At the r²SCAN level, Sc3TaO7 (C2/m) shows an energy of formation of -3.61 eV per atom.
According to r2SCAN+U, Bi2Fe4O9 (Pbam) has a density of 6.35 g/cm³ and an energy above competing phases of 0 meV/atom. In experiments on it, the density is 6530 kg/m³.
According to GGA-PBEsol, Cu3Ge (I4/mmm) has a bulk modulus of 146 GPa.
At the LDA level, the (110) surface of FeSe2 (Pa-3) (no spin) shows a work function of 5.06 eV.
According to r²SCAN, an OsIrAl2(111) slab (Fm-3m) has a work function of 4.94 eV.
According to r²SCAN, CaBe2N2 (I4/mcm) has a density of 2.73 g/cm³, an energy above competing phases of -94 meV/atom and a cohesive energy of 5.12 eV/atom.
According to PBEsol, with the gap widened to HSE06's, TiO2 (Pmmn) (carriers: both) has an electronic permittivity with the gap widened to HSE06's of 4.7 and a static permittivity with the gap widened to HSE06's of 28.4.
According to r²SCAN, Mg3InB4 (P-6m2) (spin-orbit: if heavy) has a logarithmic mean energy of the phonons that couple in r2SCAN, with any correction for spin-orbit coupling of 24.5 meV, a London penetration depth without defects in r2SCAN, with any correction for spin-orbit coupling of 41 nm, a coherence length without defects in r2SCAN, with any correction for spin-orbit coupling of 3000 nm, a spread of the superconducting gap over the Fermi surface in r2SCAN, with any correction for spin-orbit coupling of 521 % and a product of λ and the phonons' mean square energy in r2SCAN, with any correction for spin-orbit coupling of 1001 meV².
At the r²SCAN level, MgSi11C11 (P3m1) (temperature: 300) shows a lattice thermal conductivity in its best direction at 300 K by the Boltzmann equation in r2SCAN of 143.76 W/(m K), a mean lattice thermal conductivity with one isotope of each element at 300 K by the Boltzmann equation in r2SCAN of 132.64 W/(m K), a share of the heat-carrying phonons' scattering that is by four-phonon collisions at 300 K by the Boltzmann equation in r2SCAN of 3.7 %, a free path beyond which half of the heat is carried at 300 K by the Boltzmann equation in r2SCAN of 100.0 nm, a lattice thermal conductivity along a at 300 K by the Boltzmann equation in r2SCAN of 143.76 W/(m K) and a lattice thermal conductivity along b at 300 K by the Boltzmann equation in r2SCAN of 143.76 W/(m K).
According to r²SCAN, OsIr2ZnGa2Ge2 (Pnn2) has an energy of formation of -0.28 eV per atom.
At the r2SCAN+rVV10 level, MgCdZn2Te4 (R3m) shows a density of 5.17 g/cm³, an energy above competing phases of 22 meV/atom and a cohesive energy of 2.68 eV/atom.
According to r2SCAN+rVV10, the (010) surface plane of hexachlorobenzene (C6Cl6) has a surface energy of 0.14 J/m².
According to r2SCAN+U, triclinic FeVO4 (P-1) (remark: without LO-TO splitting) has a top optical phonon of 1007 cm⁻¹.
At the r²SCAN level, MgPd (P4/mmm) shows an energy of formation of -0.73 eV per atom.
According to r²SCAN, BeWO4 (F-43m) has an electronic permittivity by r2SCAN of 2.35.
According to r2SCAN+U, CaMn4O5 (P-1) has a density of 4.92 g/cm³ and an energy above competing phases of 10 meV/atom.
According to r²SCAN, LaRu4P12 (Im-3) has a bulk modulus of 174 GPa. When it is measured, the bulk modulus is 172 GPa (filled skutterudite).
At the GGA-PBEsol level, HfSi2 (Fddd) shows an energy of formation of -0.62 eV per atom.
According to r2SCAN, for the best-conducting or the mean polarisation, YGe4 (Cmmm) has an energy of the lowest plasmon for the best-conducting or the mean polarisation of 16.39 eV.
At the r2SCANh level, BaTi2SnO6 (R3m) shows a computed band gap of 2.55 eV.
According to Boltzmann equation in PET-MAD, on a structure that the potential relaxed and DFT didn't, La2O2Te (I4/mmm) (temperature: 300) has a mean lattice thermal conductivity at 300 K by the Boltzmann equation in a learned potential of 9.12 W/(m K), a lattice thermal conductivity in its best direction at 300 K by the Boltzmann equation in a learned potential of 11.03 W/(m K), a lattice thermal conductivity in its worst direction at 300 K by the Boltzmann equation in a learned potential of 5.29 W/(m K), a ratio of the best direction's lattice thermal conductivity to the worst's at 300 K by the Boltzmann equation in a learned potential of 2.08, a mean lattice thermal conductivity with one isotope of each element at 300 K by the Boltzmann equation in a learned potential of 9.30 W/(m K) and a mean width of the phonons, as a share of their frequency, at 300 K by the Boltzmann equation in a learned potential of 1.40 %.
According to HSE06, on the structure from r2SCAN, Gd5Sc3O12 (P1) has an electronic permittivity of 3.82.
According to r2SCAN+rVV10, CaAu2Si2 (I4/mmm) has a density of 8.73 g/cm³, an energy above competing phases of -12 meV/atom, a cohesive energy of 4.40 eV/atom and a states at Fermi level of 0.25 per eV per atom.
According to r²SCAN, CsCdIBr2 (P4/mmm) has a net moment of 0.00 μB per atom.